PbCd6HgSe8 (space group Pm) (+1.5% biaxial strain in the (001) plane) was studied in LDA, where its strain-induced change in total energy equals 2.577 meV/atom and its mean biaxial stress (tension positive) equals 0.947 GPa.

face-centered cubic gold (+1.6% biaxial strain in (001), no Poisson relaxation) was studied in EAM (force field), where its strain-induced change in total energy equals 9.827 meV/atom and its mean biaxial stress (tension positive) equals 5.627 GPa.

Ge3Sn (space group R3m) (+3% uniaxial strain along [11-20], other dimensions held) was studied in GFN1-xTB (tight binding), where its strain-induced change in total energy equals 7.092 meV/atom and its uniaxial stress (+ tensile, − compressive) equals 2.744 GPa.

Within CHGNet 0.3.0+D3(BJ) (machine-learned potential), HfS3 (space group P21/m) (-2% uniaxial strain along [001]) is found to have a strain-induced change in total energy of 0.839 meV/atom and a uniaxial stress (+ tensile, − compressive) of -0.609 GPa.

paraelectric LiNbO3 (space group R-3c) (-1.5% biaxial strain in the (11-20) plane) was studied in PBEsol, where its strain-induced change in total energy equals 5.324 meV/atom and its mean biaxial stress (tension positive) equals -5.040 GPa.

Within PBE+D3(BJ), ZrHf3Se8 (space group C2/m, no. 12) (-1% equibiaxial strain in (100)) is found to have a strain-induced change in total energy of 2.225 meV/atom and a mean biaxial stress (tension positive) of -1.443 GPa.

Al2NiCo (space group Cmcm, no. 63) (+1% equibiaxial strain in (001)) was studied in MACE-MPA-0 (machine-learned potential), where its strain-induced change in total energy equals 2.514 meV/atom and its mean biaxial stress (tension positive) equals 3.314 GPa.

Ba2ZrTiO6 (space group Fm-3m) (-0.8% biaxial strain in the (110) plane) was studied in rigid-ion Morse (force field), where its strain-induced change in total energy equals 1.841 meV/atom and its mean biaxial stress (tension positive) equals -2.721 GPa.

Within MACE-MPA-0 (machine-learned potential), tellurium (space group Pm-3m, no. 221) (-0.75% equibiaxial strain in (110)) is found to have a strain-induced change in total energy of 0.513 meV/atom and a mean biaxial stress (tension positive) of -0.337 GPa.

Within PBEsol, orthorhombic silver sulfate (-2% equibiaxial strain in (100)) is found to have a strain-induced change in total energy of 2.829 meV/atom and a mean biaxial stress (tension positive) of -1.611 GPa.

α-Si3N4 (space group P31c) (-0.75% biaxial strain in the (0001) plane) was studied in SevenNet-0 (machine-learned potential), where its strain-induced change in total energy equals 1.598 meV/atom and its mean biaxial stress (tension positive) equals -3.339 GPa.

Within MACE-MPA-0 (machine-learned potential), BST50 (space group Cm, no. 8) (+1.5% equibiaxial strain in (001)) is found to have a strain-induced change in total energy of 1.890 meV/atom and a mean biaxial stress (tension positive) of 1.651 GPa.